First-principles data

| Formula | Method | W_ad (unrelaxed) [J/m2] | Equilibrium interlayer distance d_eq [Å] | WF of the contact [eV] | Vacuum-level shift ΔE_vac upon sheet adsorption [eV] |
|---|---|---|---|---|---|
| Re(0001) contact to ML MoSi2N4 | r²SCAN+rVV10 | 0.500 | 3.172 | 5.047 | -1.240 |
| graphite contact to ML GaTe | r²SCAN+rVV10 | 0.267 | 3.649 | 4.313 | 0.254 |